{"formula": "Lu6WO12", "sg": "R-3", "xc": "r2SCAN", "ε_∞": 4.39, "lowest zone-center optical phonon frequency [cm-1]": 82, "frequency of the highest optical mode at the Γ point (LO–TO splitting included) [cm-1]": 806}
{"formula": "NbBO4", "sg": "I41/amd", "xc": "r2SCAN", "ε_∞": 5.47, "lowest optical phonon frequency [cm-1]": 150, "frequency of the highest optical mode at the Γ point (LO–TO splitting included) [cm-1]": 1143, "width of the range with a negative dielectric constant within the 770–1250 cm⁻¹ window [cm-1]": 90}
{"formula": "LaCuGeTe3", "sg": "Cmcm", "xc": "r2SCAN", "ε_∞": 15.93}
{"formula": "lithium tetrafluoroaluminate", "sg": "F-43m", "xc": "r2SCAN", "ε_∞": 1.41, "lowest zone-center optical phonon frequency [cm-1]": 15, "frequency of the highest optical mode at the Γ point (LO–TO splitting included) [cm-1]": 847}
{"formula": "KVW2O9", "sg": "Cmm2", "xc": "r2SCAN", "ε_∞": 5.10, "lowest zone-center optical phonon frequency [cm-1]": -58, "frequency of the highest optical mode at the Γ point (LO–TO splitting included) [cm-1]": 1030}
{"formula": "cubic K2LiAlF6", "sg": "Fm-3m", "xc": "r2SCAN", "ε_∞": 2.04}
{"formula": "CaMg2Ga2N4", "sg": "Cm", "xc": "r2SCAN", "ε_∞": 5.44, "lowest zone-center optical phonon frequency [cm-1]": 111, "frequency of the highest optical mode at the Γ point (LO–TO splitting included) [cm-1]": 760, "mean infrared-active phonon frequency [cm-1]": 170}
{"formula": "samarium dititanate", "sg": "P2_1", "xc": "r2SCAN", "ε_∞": 5.04, "lowest zone-center optical phonon frequency [cm-1]": 63, "frequency of the highest optical mode at the Γ point (LO–TO splitting included) [cm-1]": 849, "mean infrared-active phonon frequency [cm-1]": 155}
{"formula": "Li2AgSb", "sg": "F-43m", "xc": "r2SCAN", "ε_∞": 15.43, "lowest zone-center optical phonon frequency [cm-1]": 107, "frequency of the highest optical mode at the Γ point (LO–TO splitting included) [cm-1]": 305, "mean infrared-active phonon frequency [cm-1]": 149}
{"formula": "Ba3P6O6N8", "sg": "P-3", "xc": "HSE06", "ε_∞": 3.44, "lowest zone-center optical phonon frequency [cm-1]": 59, "frequency of the highest optical mode at the Γ point (LO–TO splitting included) [cm-1]": 1288}
{"formula": "NiSiS", "sg": "Pca2_1", "xc": "r2SCAN", "ε_∞": 19.16, "lowest optical phonon frequency [cm-1]": 165, "frequency of the highest optical mode at the Γ point (LO–TO splitting included) [cm-1]": 474, "maximum principal refractive index n_max": 4.40, "average Ni BEC [e]": -2.44}
{"formula": "Cs2AuP", "sg": "Cmcm", "xc": "r2SCAN", "ε_∞": 6.49}
{"formula": "LiSi5BO12", "sg": "P2_1", "xc": "r2SCAN", "ε_∞": 2.13}
{"formula": "potassium nitrate", "sg": "C2/c", "xc": "r2SCAN", "ε_∞": 2.07, "lowest zone-center optical phonon frequency [cm-1]": 41, "frequency of the highest optical mode at the Γ point (LO–TO splitting included) [cm-1]": 1485}
{"formula": "Ba2TeI2", "sg": "R-3m", "xc": "r2SCAN", "ε_∞": 3.92}
{"formula": "hexagonal barium bromide", "xc": "r2SCAN", "ε_∞": 3.51}
{"formula": "OsAsP", "sg": "Pmn21", "xc": "r2SCAN", "ε_∞": 16.96}
{"formula": "PbBrCl3", "sg": "P-1", "xc": "r2SCAN", "ε_∞": 4.59}
{"formula": "Ba2LaSbO6", "sg": "R-3", "xc": "PBEsol", "ε_∞": 4.41, "lowest zone-center optical phonon frequency [cm-1]": 37, "frequency of the highest optical mode at the Γ point (LO–TO splitting included) [cm-1]": 699, "mean infrared-active phonon frequency [cm-1]": 123}
{"formula": "anatase-type tin dioxide", "sg": "I4_1/amd", "xc": "r2SCAN", "ε_∞": 3.75, "experiment": "SnO2 (rutile, P42/mnm): electronic permittivity 4 (directional average)"}
{"formula": "Ga4SnS4", "sg": "Pa-3", "xc": "r2SCAN", "ε_∞": 7.62}
{"formula": "TaO2(ClO2)", "sg": "C2/m", "xc": "r2SCAN", "ε_∞": 4.05}
{"formula": "NaCdF3", "sg": "Pnma", "xc": "r2SCAN", "ε_∞": 2.23, "lowest zone-center optical phonon frequency [cm-1]": -77, "frequency of the highest optical mode at the Γ point (LO–TO splitting included) [cm-1]": 472}
{"formula": "KAlPo2", "sg": "I4/mcm", "xc": "r2SCAN", "ε_∞": 7.01}
{"formula": "potassium pentafluoroaluminate", "sg": "P4/mmm", "xc": "r2SCAN", "ε_∞": 1.83}
{"formula": "MoMn2P12", "sg": "C2/c", "xc": "r2SCAN", "ε_∞": 19.61, "lowest zone-center optical phonon frequency [cm-1]": 158, "frequency of the highest optical mode at the Γ point (LO–TO splitting included) [cm-1]": 530}
{"formula": "Ra2ZrSe4", "sg": "I4/mmm", "xc": "r2SCAN", "ε_∞": 7.43}
{"formula": "lithium tetrasilicate", "sg": "R3", "xc": "r2SCAN", "ε_∞": 2.16}
{"formula": "lithium metaborate", "sg": "C2", "xc": "r2SCAN", "ε_∞": 2.73, "lowest zone-center optical phonon frequency [cm-1]": 149, "frequency of the highest optical mode at the Γ point (LO–TO splitting included) [cm-1]": 1516, "total hyperbolic bandwidth [cm-1]": 846, "lowest IR-active phonon frequency [cm-1]": 149}
{"formula": "NbICl4", "sg": "C2/c", "xc": "r2SCAN", "ε_∞": 4.86}
{"formula": "CeNBr", "sg": "P4/nmm", "xc": "r2SCAN", "ε_∞": 7.76}
{"formula": "lanthanum borate", "sg": "Pnma", "xc": "r2SCAN", "ε_∞": 3.60}